compound, case, functional, remark, Gibbs energy of the product complex relative to the separated reactants (25 °C) [kJ/mol]
"aqueous-phase Si–N bond cleavage by H2O, aided by F⁻, in the SiN_x model cluster Si(NH2)3-NHSiH3", "associative pathway, 3 additional explicit waters, etchant concentration 1 mol/L", ωB97M-V/SMD//B3LYP-D4, this method missed its lab check, -14.7
B–O bond scission by H2SO4(aq) in the B(OH)2-OSi(OH)3 cluster model of borosilicate glass, "associative mechanism, 3 additional explicit waters, preformed etchant complex at 1 mol/L", ωB97M-V/C-PCM//B3LYP-D4, this method missed its lab check, 35.1
the aqueous cleavage of the Si-N bond of Si(NH2)(OH)2-N(SiH3)2 (a cluster model of silicon nitride) by H3PO4, "3 further explicit waters, etchant at 1 mol/L, associative path", PBE0-D3(BJ)/SMD//B3LYP-D4, this method missed its lab check, -29.5
NH3-assisted hydrolysis of the Si–N bond in the silicon nitride cluster model Si(NHSiH3)2F-NHSiH3 in aqueous solution, "associative pathway, 3 additional explicit waters, etchant concentration 1 mol/L", r2SCAN-D4/SMD//B3LYP-D4, this method missed its lab check, -15.7
the aqueous cleavage of the Si-O bond of Si(OH)2-O in the ring Si(OH)2O(Si(OH)2O)3 (a cluster model of SiO2) by HF with H3O⁺, "3 further explicit waters, etchant at 1 mol/L, its parts already together, associative path", ωB97M-V/C-PCM//B3LYP-D4, this method missed its lab check, -7.1
H2SO4-assisted hydrolysis of the Si–N bond in the silicon nitride cluster model Si(OH)3-NH2 in aqueous solution, "associative mechanism, 3 additional explicit waters, preformed etchant complex at 1 mol/L", LC-ωPBE-D3(BJ)/SMD//B3LYP-D4, this method missed its lab check, -78.9
aqueous cleavage of the B-O bond of B(OH)2-OSi(OH)3 (a cluster model of borosilicate glass) by water (helped by F⁻), "associative pathway, 3 additional explicit waters, etchant concentration 1 mol/L", ωB97M-V/SMD//B3LYP-D4, this method missed its lab check, 4.0
the aqueous cleavage of the Si-Si bond of SiH2(SiH3)-SiH3 (a cluster model of silicon) by HF2⁻, "3 further explicit waters, etchant at 1 mol/L, associative path", PBE0-D3(BJ)/SMD//B3LYP-D4, this method missed its lab check, -32.0
the aqueous cleavage of the Y-O bond of YF2(H2O)-OY(OH)2(H2O) (a cluster model of Y2O3) by F⁻, "3 further explicit waters, etchant at 1 mol/L, a path on which the metal first binds the new group", ωB97M-V/C-PCM//B3LYP-D4, "this method missed its lab check; includes the metal's uptake of water; the metal may hold too few waters; forms with a further bridge, which can be much lower, were left out", -119.4
wet-etch reaction in which aqueous NH2O⁻ breaks the Si-Si bond of silicon modeled as a Si(OH)3-SiH3 cluster, "associative pathway, 3 additional explicit waters, etchant concentration 1 mol/L", PBE0-D3(BJ)/SMD//B3LYP-D4, this method missed its lab check, -98.3
the aqueous oxidation of the In-P bond of InCl2(H2O)-PH2 (a cluster model of InP) by H2O2, "3 further explicit waters, etchant at 1 mol/L, multistep oxidation", PBE0-D3(BJ)/SMD//B3LYP-D4, this method missed its lab check; includes the metal's uptake of water; the metal may hold too few waters, -306.6
the aqueous cleavage of the Si-Si bond of SiH(NH2)2-SiH3 (a cluster model of silicon-rich nitride) by OH⁻, "3 further explicit waters, etchant at 1 mol/L, associative path", PBE0-D3(BJ)/SMD//B3LYP-D4, this method missed its lab check, -83.3
the aqueous cleavage of the Si-Si bond of Si(SiH3)2(OH)-SiH3 (a cluster model of silicon) by water (helped by ethylenediamine), "3 further explicit waters, etchant at 1 mol/L, associative path", ωB97M-V/C-PCM//B3LYP-D4, this method missed its lab check, -78.0
reaction in which the OH⁻ anion in water splits the Si–N bond of SiF-NH at one vertex of a Si4(NH)6 cage mimicking silicon nitride (all other vertices bearing H), "associative pathway, 3 additional explicit waters, etchant concentration 1 mol/L", r2SCAN-D4/SMD//B3LYP-D4, this method missed its lab check, -120.8
aqueous cleavage of the Ge-Ge bond of Ge(GeH3)(OH)2-GeH3 (a cluster model of germanium) by HF with acetic acid, "associative mechanism, 3 additional explicit waters, preformed etchant complex at 1 mol/L", ωB97M-V/C-PCM//B3LYP-D4, this method missed its lab check, -6.2
the aqueous cleavage of the Ti-O bond of Ti(OH)2F-OTi(OH)3 (a cluster model of TiO2) by F⁻, "3 further explicit waters, etchant at 1 mol/L, a path on which the metal first binds the new group", ωB97M-V/SMD//B3LYP-D4, "this method missed its lab check; includes the metal's uptake of water; the metal may hold too few waters; forms with a further bridge, which can be much lower, were left out", 3.2